Calculated properties

Within HSE06 on r²SCAN geometries, an In atom (neighbours O at 2.04, 2.06, 2.10 and 2.10 Å; nearest metal Zn at 3.03 Å; 4.46 Å from the defect) at an O vacancy (charge +1; the missing O was bonded to 2 In and 1 Ga; nearest metals In at 1.6 Å, Ga at 1.9 Å, Zn at 2.5 Å, In at 2.8 Å and Ga at 3.0 Å) in amorphous InGaZnO4 with a low mass density of 4.75 g cm⁻³ (remark: not checked against measurements; a learned potential made the glass; this method's Ga and In couplings were 30 to 70% too small in two measured radicals; the isotropic part lacks core polarization; this form is never the stable one in HSE06) is found to have an isotropic hyperfine interaction with the indium-115 nucleus of 83.0 MHz, a ¹¹⁵In A-tensor principal value (smallest by absolute value) of 79.0 MHz, a principal hyperfine parameter A_ii of ¹¹⁵In (second largest in magnitude) of 80.0 MHz and a principal ¹¹⁵In hyperfine coupling constant of greatest magnitude of 92.0 MHz.